Calculations on TiNi (titanium nickelide) (space group P4/nmm) (+1% biaxial strain in the (001) plane) with r2SCAN meta-GGA (remark: doubtful: it includes the strain energy of another functional's geometry) yield an E_strained − E_unstrained of -1.180 meV per atom.
With Stillinger-Weber (force field), we obtain for a 2D sheet of WS2 (tungsten(IV) sulfide) (+3% biaxial strain in its plane) an E_strained − E_unstrained of 23.10 meV per atom and a mean in-plane 2D stress (positive = tensile) of 4.077 N/m.